Simulation summary

With r2SCAN, we obtain for GaSb (F-43m) (in shear on (110) along [1-10], other stresses relaxed) a strain energy at 21% shear strain of 90.8 meV/atom, a strain energy at 24.5% shear strain of 119.5 meV/atom, a strain energy at 28% shear strain of 149.8 meV/atom, a strain energy at 31.5% shear strain of 181.0 meV/atom, a strain energy at 35% shear strain of 212.1 meV/atom and a strain energy at 38.5% shear strain of 243.6 meV/atom.

Calculations on CdTe (F-43m) ([111] compression with full transverse and shear relaxation) with r2SCAN yield an energy increase ΔE over the unstrained state at 12% compressive strain of 78.3 meV/atom, an energy increase ΔE over the unstrained state at 14% compressive strain of 105.4 meV/atom, an energy increase ΔE over the unstrained state at 16% compressive strain of 136.3 meV/atom, an energy increase ΔE over the unstrained state at 18% compressive strain of 170.8 meV/atom, an energy increase ΔE over the unstrained state at 20% compressive strain of 208.8 meV/atom and an energy increase ΔE over the unstrained state at 22% compressive strain of 250.4 meV/atom.

With r2SCAN, we obtain for ZrC (Fm-3m) (stretched along [110], otherwise unconstrained) a strain energy at 1% tensile strain of 1.6 meV/atom, a strain energy at 2.5% tensile strain of 10.0 meV/atom, a strain energy at 5% tensile strain of 38.4 meV/atom, a strain energy at 7.5% tensile strain of 82.7 meV/atom, a strain energy at 10% tensile strain of 140.6 meV/atom and a strain energy at 12.5% tensile strain of 210.0 meV/atom.

With r2SCAN, we obtain for ScAl3 (Pm-3m) (Cu3Au-type (L1_2) structure, compressive loading along [100], other stress components fully relaxed) an energy increase ΔE over the unstrained state at 11% compressive strain of 125.5 meV/atom, an energy increase ΔE over the unstrained state at 11.4% compressive strain of 135.2 meV/atom, an energy increase ΔE over the unstrained state at 12% compressive strain of 147.6 meV/atom and an energy increase ΔE over the unstrained state at 14% compressive strain of 183.9 meV/atom.

With r2SCAN, we obtain for In2O3 (Ia-3) (bixbyite-type, (011)[100] shear, remaining stresses relaxed) a strain energy at 21% shear strain of 112.0 meV/atom, a strain energy at 22.8% shear strain of 129.9 meV/atom, a strain energy at 24.5% shear strain of 148.6 meV/atom and a strain energy at 28% shear strain of 185.9 meV/atom.

With r2SCAN, we obtain for Si3N4 (P31c) (α-Si3N4 prototype, [-12-10] shear on (0001), all other stresses held at zero) (remark: the indices depend on the axes' setting, which may be turned 180° about c from the usual one) a strain energy at 1.4% shear strain of 0.9 meV/atom, a strain energy at 3.5% shear strain of 5.4 meV/atom, a strain energy at 7% shear strain of 21.6 meV/atom, a strain energy at 10.5% shear strain of 48.5 meV/atom, a strain energy at 14% shear strain of 85.8 meV/atom and a strain energy at 17.5% shear strain of 133.3 meV/atom.

With r2SCAN, we obtain for IrSi (Pnma) (MnP prototype, b < a < c setting, [100] tensile loading, other stresses relaxed to zero) a strain energy at 1% tensile strain of 1.7 meV/atom, a strain energy at 2.5% tensile strain of 10.3 meV/atom, a strain energy at 3.8% tensile strain of 22.4 meV/atom, a strain energy at 4.4% tensile strain of 29.9 meV/atom, a strain energy at 5% tensile strain of 38.4 meV/atom and a strain energy at 5.6% tensile strain of 47.7 meV/atom.

Calculations on an ordered alloy with B on 1 of 4 Al sites in AlN (P63mc) (wurtzite structure, neutral Al3BN4 cell of symmetry Cm, B fills whole (0001) planes, in shear on (10-10) along [-12-10], other stresses relaxed) with r2SCAN (remark: the cell distorts with no load, and only one orientation of that was followed; B has broken a bond, so the cell is no longer wurtzite) yield a strain energy at 21% shear strain of 101.4 meV/atom, a strain energy at 22.8% shear strain of 114.4 meV/atom and a strain energy at 24.5% shear strain of 127.0 meV/atom.